DFT results

| Crystal | Space group | Method | Computed smallest valence-to-conduction band gap at the same k-point [eV] | expt. |
|---|---|---|---|---|
| GeSi$_{2}$ | Imm2, orthorhombic | HSE06@PBE | 1.614 | - |
| wurtzite zinc selenide | - | GW (G₀W₀@PBE) | 2.396 | band gap 2.8 eV (wurtzite, 0 K, direct) |